DFT results

AlRhBr₂Cl₄ (space group P1̄, triclinic); r²SCAN+rVV10; ρ_calc 3.48 g cm⁻³; decomposition energy (negative if stable) 57 meV atom⁻¹; cohesive energy 3.44 eV/atom
Hf₂Nb₃AlGeSi₂ (space group Pnma, orthorhombic); r²SCAN; elastic shear modulus 104 GPa; modulus of elasticity in tension 258 GPa
Cd₂TiSn₂O₈ (space group C2/m, monoclinic); r²SCAN; net magnetization 0.00 μB per atom
Mg₃Al₄O₉ (space group P1̄, triclinic); HSE (remark: without LO-TO splitting); highest phonon wavenumber at q = 0 (without LO–TO splitting) 816 cm^-1
Zr2Re3Os (space group R-3), (10-14) surface; r²SCAN; E_surf 2.95 J/m²
Rb₂PdGeO₄ (space group P4₂/m, tetragonal); HSE; computed minimum direct energy gap 3.21 eV; computed band gap including spin-orbit coupling 3.18 eV
TiMo₂B₂ (space group P4/mbm, tetragonal), (2 1 1) slab; r²SCAN; vacuum work function 4.05 eV
Cs₄ZnSe₄ (space group P2₁/m, monoclinic), (1 0 2) slab; r²SCAN+rVV10; E_surf 0.22 J/m²
rock salt TaC; GGA-PBEsol; bulk elastic modulus 346 GPa [experiment: bulk modulus = 330 GPa]
Be₂SnGeP₄ (space group I4̄, tetragonal); r²SCAN; elastic shear modulus 62 GPa; modulus of elasticity in tension 149 GPa
BaMg₂P₂ (space group Pnma, orthorhombic); HSE; computed band gap E_g 1.88 eV
LiZnBeAlS₄ (space group Pc, monoclinic), (0 1 0) slab; r²SCAN; VBM depth below vacuum 6.51 eV